First-principles data

Compound & Symmetry & Case & Theory & Remark & Result \\
\hline
TiTaMnIr & F-43m & (110) surface, 8.7 Å film & PBEsol & - & DOS within ~0.2 eV of E_F 0.674 states/eV per atom \\
AlCuFeTi & F4̄3m & - & LDA & - & DOS within ~0.2 eV of E_F 0.788 states/eV per atom; average band velocity magnitude at E_F 3.211 10⁵ m/s \\
AgSr₂ & - & (101) slab, about 10 Å thick, with barium in place of the outermost strontium & SOGGA & - & DOS within ~0.2 eV of E_F 0.944 states/eV per atom \\
La3Zn2Al & - & (110) film, about 13 Å thick, with Cd for the outermost Al & HSE06 & - & DOS within ~0.2 eV of E_F 0.507 states/eV per atom \\
AuTa₃ & P4/mmm & (110) surface plane, 4.8 Å thick & r2SCAN & - & DOS within ~0.2 eV of E_F 0.956 states/eV per atom \\
Rh₂Ti & Cmmm & (100) surface plane, 7.6 Å thick & rev-vdW-DF2 & - & DOS within ~0.2 eV of E_F 0.784 states/eV per atom \\
FeYB & P4/nmm & - & PBEsol & - & DOS within ~0.2 eV of E_F 0.983 states/eV per atom; spin polarization near the Fermi level -22.51 %; Voigt–Reuss–Hill shear modulus 47.16 GPa; VRH-averaged elastic modulus E 116.3 GPa; elastic constant C11 141.4 GPa; elastic constant C12 34.18 GPa \\
Cu₅Ag₂ & I4/mmm & (100) surface plane, 6.9 Å thick & r2SCAN & doubtful & DOS within ~0.2 eV of E_F 0.273 states/eV per atom \\
AlAu & P6₃/mcm & (0001) surface plane, 7.1 Å thick & r2SCAN & doubtful & DOS within ~0.2 eV of E_F 0.330 states/eV per atom \\
SnAg₈ & I4/mmm & (001) surface plane, 6.1 Å thick & r2SCAN & doubtful & DOS within ~0.2 eV of E_F 0.238 states/eV per atom \\
rock salt scandium monoarsenide & Fm3̄m & (001) surface plane, 16.2 Å thick & LDA & - & DOS within ~0.2 eV of E_F 0.127 states/eV per atom \\
Ag₃Pd & P6₃/mmc & (101̄1) surface plane, 10.1 Å thick & PBEsol & - & DOS within ~0.2 eV of E_F 0.262 states/eV per atom \\
AlAu₆Pd₂ & - & (100) slab, about 14 Å thick, orientation given in the ordered crystal's axes, with platinum in place of the outermost gold & AM05 & - & DOS within ~0.2 eV of E_F 0.388 states/eV per atom \\
MoRuIrO6 & P3m1 & (11-20) surface, 6.9 Å film & PBEsol & doubtful & DOS within ~0.2 eV of E_F 0.340 states/eV per atom; spin polarization near the Fermi level 31.88 %; maximum local spin moment 0.885 μB \\
Pt₂TiScCa & I4̄m2 & (100) surface plane, 8.7 Å thick & rev-vdW-DF2 & - & DOS within ~0.2 eV of E_F 1.183 states/eV per atom \\
In₃NiPt₂La₃ & P6̄2m & (101̄0) surface plane, 13.1 Å thick & HISS & - & DOS within ~0.2 eV of E_F 0.604 states/eV per atom \\
Mg2La3In4 & C2/m & - & SG4 & - & DOS within ~0.2 eV of E_F 0.647 states/eV per atom \\
RhIrW & P2₁/m & (010) surface plane, 8.7 Å thick & HSE06 & - & DOS within ~0.2 eV of E_F 0.678 states/eV per atom \\
Al₂Sr₃Si₂ & Immm & (010) surface plane, 4.8 Å thick & PBEsol & - & DOS within ~0.2 eV of E_F 1.002 states/eV per atom \\
SnTe₂ (tin ditelluride) & P3̄m1 & (101̄1) surface plane, 9.3 Å thick & optPBE-vdW & - & DOS within ~0.2 eV of E_F 0.801 states/eV per atom \\
Al₂Hf₃ & P4₂/mnm & (100) surface plane, 15.0 Å thick & HSE06 & - & DOS within ~0.2 eV of E_F 0.739 states/eV per atom \\
In₆Ni₄La & I4̄2m & (001) surface plane, 14.2 Å thick & HISS & - & DOS within ~0.2 eV of E_F 0.528 states/eV per atom \\
Nb₃Si₂ & P4/mbm & (100) surface plane, 13.4 Å thick & r²SCAN-L & - & DOS within ~0.2 eV of E_F 0.656 states/eV per atom \\
BiYLaTe & R3m & - & r²SCAN+SOC & - & DOS within ~0.2 eV of E_F 0.444 states/eV per atom; average band velocity magnitude at E_F 6.023 10⁵ m/s \\